Calculated properties

GGA-PBEsol gives As substituting for Te (site 2 of 5) in Pb2Sn8Se5Te5 (P1) (1 in 10) a lattice parameter a of 4.349 Å, a b-axis length of 8.608 Å, a c of 15.58 Å, a mean dopant–neighbour distance over the 6 closest atoms of 2.913 Å and a ΔV/V (per-atom volumes) of -1.581 %. r²SCAN predicts that La2MnIr4As3 (P-4m2) (remark: not the ground state) has a lattice parameter a of 4.203 Å and a c of 10.49 Å. r²SCAN gives SrCoZnP (P4/nmm) a lattice parameter a of 3.781 Å and a c of 11.19 Å. HSE predicts that an Ag-for-Cu substitution (Ag_Cu) in delafossite copper gallium oxide (doped with 25% silver) has a lattice parameter a of 2.990 Å, a c of 17.53 Å, a mean dopant–neighbour distance over the 2 closest atoms of 2.027 Å and a ΔV/V (per-atom volumes) of 2.457 %.